- GeF3 (space group Fm-3m), conduction electrons: r²SCAN+SOC thermoelectric power at 900 K and a carrier density of 1e+18 cm⁻³ -674 μV/K, thermoelectric power at 900 K and a carrier density of 1e+19 cm⁻³ -476 μV/K, thermoelectric power at 900 K and a carrier density of 1e+20 cm⁻³ -282 μV/K, thermoelectric power at 900 K and a carrier density of 1e+21 cm⁻³ -112 μV/K